We ran r2SCAN on a regular In atom (as a self-trapping site) near the interface of amorphous HfO2 on amorphous In3GaZn2O8 (distance to interface 2 = 6.2 Å, in a-In3GaZn2O8, O coordination number 4) (remark: one site in one model; shallow levels aren't counted) and found that its stable charge across the gap of amorphous In3GaZn2O8 is 0.00 e. When CH3(ads) on NiAl(110) (Al/Ni-terminated, precovered with Cp at 3.7 × 10¹⁴ cm⁻²) (cell cross-section 1.64 nm^2) is calculated with r²SCAN+rVV10//rev-vdW-DF2 (remark: the same calculation in rev-vdW-DF2 missed its lab check on clean surfaces; the clean surface's cell may differ in width), the change in adsorption energy from the clean surface (positive if weaker) is 0.12 eV. We ran HSE06 on the O-Ge pair (O_i–Ge_La) in hexagonal La2O3 (charge 0, spin 1/2, about C1 symmetry, nucleus: Ge with 4 O at 1.76 to 1.78 Å, part of the defect, 3.1 Å from the atom with the most spin) (remark: this charge is never the stable one) and found that its quadrupole coupling eQVzz/h of ⁷³Ge is -11.5 MHz, its field-gradient asymmetry η is 0.77, its net spin on the atom (in its Voronoi cell) is -0.003 electrons, its net s spin on the atom (in its PAW sphere) is -0.003 electrons, its net p spin on the atom (in its PAW sphere) is -0.005 electrons and its net d spin on the atom (in its PAW sphere) is 0.003 electrons. We ran r2SCAN on V_P at the In core of the perfect 60° dislocation in InP [F-43m] (Burgers vector 1/2⟨110⟩, line along ⟨110⟩, glide plane (111), core structure: glide set, with a 5/7 ring and a single period, one defect per 16.7 Å of line) (remark: this method missed its lab check in Si) and found that its binding energy to the dislocation (positive if they attract, charge 0) is 1.41 eV. When the gas-phase protolysis W(NH2)3Cl3 + NH3 → W(NH2)4Cl2 + HCl is calculated with PBE0-D3(BJ)//ωB97X-D3(BJ) (remark: the same calculation in ωB97M-V missed its lab check on activation energies), the transition-state enthalpy at 298 K (relative to the separated reactants, singlet path, step 2 of 2) is 29.1 kJ/mol. When the gas-phase reaction MoOCl4 + SiH3OSiOSiH3 → MoO(SiCl(OSiH3)2)Cl3 (second reactant: a molecular model of a twofold Si, which is a silylene; surface modeled: silica) is calculated with transition-state theory with Eckart tunneling on ωB97M-V//ωB97X-D3(BJ) (remark: not checked against measurements; overstated, as the saddle lies below the reactants), the log10 of the rate constant in cm³ molecule⁻¹ s⁻¹ (100 °C, high-pressure limit) is -9.6, the log10 of the rate constant in cm³ molecule⁻¹ s⁻¹ (200 °C, high-pressure limit) is -9.9, the log10 of the rate constant in cm³ molecule⁻¹ s⁻¹ (300 °C, high-pressure limit) is -10.6 and the log10 of the rate constant in cm³ molecule⁻¹ s⁻¹ (400 °C, high-pressure limit) is -11.1. We ran optB88-vdW//rev-vdW-DF2 on the reaction TiCl4* → TiCl3* + Cl* on Al-terminated γ-TiAl(110) precovered with 3.7 CH3CH(CH2)CH3 per nm² (1.37 nm² cell) (remark: the same calculation in rev-vdW-DF2 missed its lab check on clean surfaces' barriers; the barrier may be too high, as the path starts above the reactants' lowest state; the surface itself rearranges; the layer rearranges into a higher form than its reference, and a lower one may exist; may include a further rebuilding of the surface; any barrier to entering the layer is left out) and found that its energy of the transition state relative to the gas-phase reactant is -0.55 eV. We ran ωB97M-V/SMD//B3LYP-D4 on the third intermediate in the aqueous cleavage of the Si-Si bond of Si(NH2)3-SiH3 (a cluster model of silicon-rich nitride) by HF2⁻ (3 further explicit waters, etchant at 1 mol/L, associative path; at this point: with the bond broken and a new group on the center) and found that its intrinsic atomic orbital charge on the central Si is 1.86 e and its intrinsic atomic orbital charge on the leaving Si is -0.32 e. When a surface W atom (bonded to H and 10 W, and to C of the adsorbate; level with the adsorbate-free surface's top heavy atom; one of 2 alike) beside intact adsorbed tricarbonyl(1,3-cyclohexadiene)ruthenium on adsorbate-free W (110) facet (areal coverage of 0.88 per square nanometer) is calculated with RPBE ΔSCF on r²SCAN+rVV10 geometries (remark: its lab check passed, but had no case like this; partly dissociated, with a bond stretched by over 18%), the core-level W 4f7/2 binding energy (from the Fermi level, calibrated to one measured line) is 31.17 eV and the core-level W 4f7/2 binding-energy shift (relative to the substrate's own line) is -0.22 eV. We ran DD-PBE0 on HSE06 geometries on the P-Li pair (P_N–Li_Ga) in wurtzite GaN (charge -1, spin 1/2, about C3v symmetry, nucleus: Ga with 4 N at 1.90 to 1.97 Å and 1 Li at 2.69 Å, 4.7 Å from the atom with the most spin, mean of 3 alike) and found that its quadrupole coupling eQVzz/h of ⁶⁹Ga is -10.9 MHz and its net spin on the atom (in its Voronoi cell) is 0.005 electrons. We ran r²SCAN with half a core hole on a hydroxyl's O at interstitial H (charge +1) in amorphous phase of In-Ga-Zn-O with 4:1:1 cation stoichiometry (remark: such values missed their lab check; a learned potential made the glass; some sites aren't minima in HSE06; some sites include a lasting rearrangement of the glass) and found that its shift of the onset of the O K-edge absorption (relative to the same atom without the defect, highest of 30 sites) is 2.59 eV, its scatter (1σ) of the shift of the onset of the O K-edge absorption (over 30 sites) is 0.39 eV, its shift of the onset of the O K-edge absorption (relative to the same atom without the defect, mean over the 4 sites where it's bonded to 2 In) is 2.06 eV, its shift of the onset of the O K-edge absorption (relative to the same atom without the defect, mean over the 4 sites where it's bonded to 2 In and 1 Ga) is 2.04 eV, its shift of the onset of the O K-edge absorption (relative to the same atom without the defect, mean over the 6 sites where it's bonded to 2 In and 1 Zn) is 1.86 eV and its shift of the onset of the O K-edge absorption (relative to the same atom without the defect, mean over the 11 sites where it's bonded to 3 In) is 2.07 eV. When the reaction Cu(dmap)* → Cu(CH3N(CH3)CH2C(CH3)O)* + H* on Al/Cu-terminated η2-CuAl(001) (axes b < c < a) (dmap: 1-dimethylamino-2-propoxide) is calculated with RPBE//rev-vdW-DF2 (remark: the barrier may be too low, as DFT didn't follow the whole path), the activation barrier from the adsorbed reactant is 1.55 eV.